First-principles data

- MgHfN2 (P3m1, trigonal): SCAN+rVV10 atomic volume 12 Å3/atom
- ZrTiN2O (Fmm2, orthorhombic): MACE-MPA-0 (machine-learned potential) atomic volume 16 Å3/atom
- Cu2TeI6 (R-3): rVV10 atomic volume 36 Å3/atom
- PtCd5 (P-6m2, hexagonal): r2SCAN-L atomic volume 20 Å3/atom
- ordered In0.5Ga0.25Al0.25As (I-4, tetragonal): PBEsol atomic volume 25 Å3/atom
- CdPtSn2O6 (Cmmm, orthorhombic), at 1.5 GPa: PET-OMat-S (machine-learned potential) atomic volume 13 Å3/atom
- ordered SrGe0.5Si0.5N2 (I-4, tetragonal): optB88-vdW atomic volume 14 Å3/atom
- Cu2IrMg (P4/mmm, tetragonal): MS-B86bl atomic volume 13 Å3/atom
- SiTeI (C2/m, monoclinic): r2SCAN+rVV10 atomic volume 35 Å3/atom
- Si2GeSn (Pmm2): SOGGA11 atomic volume 24 Å3/atom
- Pd5Zn (Cmmm, orthorhombic): HSE06 atomic volume 15 Å3/atom
- MgMnCu4Si2S8 (Pm): PET-OMat-S (machine-learned potential) atomic volume 19 Å3/atom